First-principles data

| Compound | Case | Theory | Remark | Result |
|---|---|---|---|---|
| splitting of adsorbed C2 into 2 adsorbed carbon atoms on the (321) surface of molybdenum | - | r²SCAN+rVV10//rev-vdW-DF2 | the same calculation in rev-vdW-DF2 missed its lab check | activation barrier relative to the adsorbed reactant 1.74 eV |
| dissociation of adsorbed CFC(O)O into adsorbed CC(O)O and F on Ru(0001) | - | optB88-vdW//rev-vdW-DF2 | the same calculation in rev-vdW-DF2 missed its lab check | activation barrier relative to the adsorbed reactant 0.30 eV |
| the reaction SiBrCl* → SiBr* + Cl* on Si-terminated tetragonal MoSi2(112) | - | rev-vdW-DF2 | this method missed its lab check | activation barrier relative to the adsorbed reactant 0.28 eV |
| surface reaction CH₂NH_ads → CH₂_ads + NH_ads over Rh(111) | - | RPBE//rev-vdW-DF2 | - | activation barrier relative to the adsorbed reactant 1.38 eV; TS energy vs. gas-phase reactant 0.57 eV |
| reaction Pt(MeCp)(CH3)3* → Pt(cyclo[C(CH2)CHCHCHCH])(CH3)3* + H* on Si-terminated PtSi(011) (axes b < a < c) | - | RPBE//rev-vdW-DF2 | - | activation barrier relative to the adsorbed reactant 0.85 eV; TS energy vs. gas-phase reactant 0.92 eV |
| decomposition of Si₂* to 2 Si* on Al-terminated RuAl(100) | - | r²SCAN+rVV10//rev-vdW-DF2 | the same calculation in rev-vdW-DF2 missed its lab check | activation barrier relative to the adsorbed reactant 1.05 eV |
| the reaction Ir(CH2CHCH2)3* → Ir(CH2CHCH2)2* + CH2CHCH2* on Ir(211) | - | r²SCAN+rVV10//rev-vdW-DF2 | the same calculation in rev-vdW-DF2 missed its lab check | activation barrier relative to the adsorbed reactant 0.23 eV; TS energy vs. gas-phase reactant -6.09 eV |
| reaction SiOCH(CH2N(CH3)2)(CH3)* → dmap* + Si* on Ni-terminated δ-Ni2Si(100) (axes b < a < c) | dmap: 1-dimethylamino-2-propoxide | rev-vdW-DF2 | this method missed its lab check; the saddle has no imaginary mode on a rigid slab | activation barrier relative to the adsorbed reactant 0.98 eV |
| loss of one I atom from adsorbed AlClI₂ to the Al/Sc-terminated Al₃Sc(111) surface, leaving AlClI* and I* | - | optB88-vdW//rev-vdW-DF2 | the same calculation in rev-vdW-DF2 missed its lab check | activation barrier relative to the adsorbed reactant 0.10 eV; TS energy vs. gas-phase reactant -2.25 eV |
| elementary step PH₂* + * → PH* + H* on NiSi₂(111) with Si termination | - | RPBE//rev-vdW-DF2 | - | activation barrier relative to the adsorbed reactant 0.88 eV |
| dissociation of adsorbed C₂H₂ into adsorbed CHC and adsorbed H on the Si-terminated (021) surface of C49-TiSi₂ (indexed with a < c < b) | - | RPBE//rev-vdW-DF2 | - | activation barrier relative to the adsorbed reactant 0.66 eV; TS energy vs. gas-phase reactant -1.11 eV |
| reaction Al(EtCp)(CH3)2* → Al(CH3)2* + (EtCp)* on Al/Co-terminated CoAl(110) | - | RPBE//rev-vdW-DF2 | may include the slab's own magnetism; only an estimate, as no saddle converged; the top lies below the separated reactants or products | activation barrier relative to the adsorbed reactant -0.11 eV; TS energy vs. gas-phase reactant -0.51 eV |